First-principles data

HfZrCSi (P4/mmm, no. 123), (110) face, slab thickness = 10.0 Å by DFT-r2SCAN → work function φ 4.6 eV
Fe$_3$O$_4$ (I4$_1$/amd, no. 141), As$_{O}$, 1 of 16 replaced by TM → D(E) averaged from about 0.4 eV below to about 0.4 eV above E$_F$ 0.673 states/eV per atom, electron spin polarization in an energy window around E$_F$ -48.58 %, total spin moment m$_s$ of the cell 50.92 μ_B, maximum local spin moment 3.944 μ_B
CoPt$_7$Ni$_6$ (C2/m, no. 12) by DFT-r2SCAN → D(E) averaged from about 0.4 eV below to about 0.4 eV above E$_F$ 0.969 states/eV per atom, electron spin polarization in an energy window around E$_F$ -58.78 %, maximum local spin moment 2.224 μ_B
Cr$_4$Ga (I4/m, no. 87), (101) face, slab thickness = 7.9 Å by DFT-PBEsol → work function φ 3.8 eV
β-Nb$_2$C by optB88-vdW → D(E) averaged from about 0.4 eV below to about 0.4 eV above E$_F$ 0.502 states/eV per atom
Ta$_5$Au (Cmmm, no. 65) by SevenNet-l3i5 (machine-learned potential) → arithmetic mean of the Voigt and Reuss shear moduli 24.75 GPa, Hill Young's modulus E$_H$ 71.24 GPa, ω$_{max}$(Γ) of the simulation cell 141.7 cm-1, Hill-averaged Poisson ratio 0.439, aggregate compressional wave velocity V$_P$ 3.688 km/s, v$_t$ (polycrystal) 1.217 km/s
ZrTa$_3$C$_4$ (I4/mmm, no. 139), Vac$_{Ta}^{0}$ (site 1 of 2), vs. pure elements, 40 atoms/cell by r²SCAN+D3(BJ)+SOC (remark: doubtful: it includes the strain energy of another functional's geometry) → formation enthalpy 5.0 eV
AuCu$_2$Sn$_4$, thin film exposing the (0001) face, thickness ≈ 9 Å, indices referred to the ordered cell, Pb substituted for the outermost Sn by DFT-r2SCAN (remark: doubtful) → work function φ 4.0 eV
Rb$_2$KAs (P6$_3$/mmc, no. 194) by DFT-HSE06 → enthalpy of formation -0.3 eV per atom
Sb$_4$Se$_3$ (R-3m, no. 166), Te$_{Se}$ (site 3 of 3), 5.56% Te doping by DFT-r2SCAN → D(E) averaged from about 0.4 eV below to about 0.4 eV above E$_F$ 0.112 states/eV per atom
Co$_5$Ni$_3$Si$_4$ (Pm, no. 6), Vac$_{Ni}^{0}$ (site 2 of 3), supercell size: 24 atoms by DFT-PBEsol → D(E) averaged from about 0.4 eV below to about 0.4 eV above E$_F$ 0.861 states/eV per atom
Pd$_6$HfGe$_4$ (P-6m2, no. 187) by rMS-RPBEl → D(E) averaged from about 0.4 eV below to about 0.4 eV above E$_F$ 0.342 states/eV per atom
Hf$_3$Zr$_2$S$_8$Te$_2$ (P-3m1, no. 164), Vac$_{S}^{0}$ (site 1 of 4), supercell size: 45 atoms by optB88-vdW → D(E) averaged from about 0.4 eV below to about 0.4 eV above E$_F$ 0.319 states/eV per atom
V$_4$InC$_2$As (P-6m2, no. 187), Cr$_{V}$ (site 2 of 2), 1 of 16 replaced by DFT-r2SCAN → substitution energy E$_{sub}$ 1.2 eV
BaScAgS$_2$Se (Cmcm, no. 63), Co$_{Ag}$, 1 of 6 replaced by DFT-r2SCAN → total spin moment m$_s$ of the cell 2 μ_B, maximum local spin moment 1.863 μ_B
ZrW$_2$MoSe$_7$S (Pm, no. 6) by DFT (LDA) (remark: doubtful: it includes the strain energy of another functional's geometry) → energy relative to the composition-weighted average of ZrW$_2$MoS$_8$ and ZrW$_2$MoSe$_8$ in their Pmm2 forms 6.749 meV/atom
LaCoPdP2 (P4/nmm), (110) surface, 4.1 Å film by PBEsol+DMFT → largest local d moment surviving at long times in the paramagnet 0.125 μ_B, largest instantaneous d-shell magnetic moment 1.443 μ_B, quasiparticle mass renormalisation 1.135
GdCuGa$_3$ (I4mm, no. 107), (100) face, slab thickness = 8.2 Å by HSE12 → D(E) averaged from about 0.2 eV below to about 0.2 eV above E$_F$ 0.299 states/eV per atom, electron spin polarization in an energy window around E$_F$ -14.67 %, maximum local spin moment 7.149 μ_B
TaPd$_8$ (I4/mmm, no. 139), (100) face, slab thickness = 16.5 Å by v2-sregTM → work function φ 4.7 eV
Cr2Co5Ir (I4/mmm) by DFT-r2SCAN → D(E) averaged from about 0.4 eV below to about 0.4 eV above E$_F$ 1.088 states/eV per atom, Hill-averaged Poisson ratio 0.296, aggregate compressional wave velocity V$_P$ 5.097 km/s, v$_t$ (polycrystal) 2.742 km/s, θ$_D$^el 400.9 K
chalcopyrite GaAlAs$_2$, (110) face, slab thickness = 18.0 Å by DFT-HSE06 → γ$_{surf}$ 0.8 J/m^2
SrHgSn (P63mc) by PET-MAD-S 1.6 (machine-learned potential) → enthalpy of formation -0.6 eV per atom
Pd4Cu (I4/mmm), (110) surface, 3.9 Å film by DFT-HSE06 (remark: doubtful) → D(E) averaged from about 0.2 eV below to about 0.2 eV above E$_F$ 0.700 states/eV per atom
MgAg$_2$SnTe$_2$Se$_2$ (Fmm2, no. 42) by DFT-r2SCAN → volume per atom 30 Å3/atom
PuNTe (P4/nmm, no. 129), Sb$_{Te}$, 12.5% Sb doping by rVV10 → cell parameter a 3.990 Å, length of lattice vector c 7.710 Å, average bond length at the dopant site (18 nearest neighbors) 3.655 Å, ΔV$_{atom}$/V$_{atom}$ 0.171 %
GaSH (P1, no. 1), Al$_{Ga}$ (site 2 of 2), 1 of 8 replaced by SOGGA11-X → calculated largest energy gap near the Fermi level 4.898 eV, calculated energy of the lowest unoccupied state relative to the highest occupied state 4.898 eV
Ir$_2$CoZn (I-4m2, no. 119), (100) face, slab thickness = 7.4 Å by DFT-r2SCAN → work function φ 5.0 eV
Zn$_5$S$_3$Te$_2$ (Cm, no. 8), Te$_{S}^{0}$ (site 1 of 3), supercell size: 30 atoms by HISS → calculated largest energy gap near the Fermi level 1.603 eV, calculated energy of the lowest unoccupied state relative to the highest occupied state 1.603 eV
TiCl$_2$ (R3m, no. 160), freestanding sheet, 1L by r²SCAN+D3(BJ) → directionally averaged hole effective mass (harmonic mean) 0.592 m₀
Pt4S2Se3Te3 (Pm) by DFT (LDA) → D(E) averaged from about 0.4 eV below to about 0.4 eV above E$_F$ 0.311 states/eV per atom
Sc$_2$RuPd (P4/mmm, no. 123), (110) face, slab thickness = 4.6 Å by r²SCAN+SOC → γ$_{surf}$ 1.7 J/m^2
Sr2CoReO6 (P21/c), (010) surface, 5.5 Å film by r²SCAN+rVV10 (remark: not the ground state) → maximum local spin moment 2.361 μ_B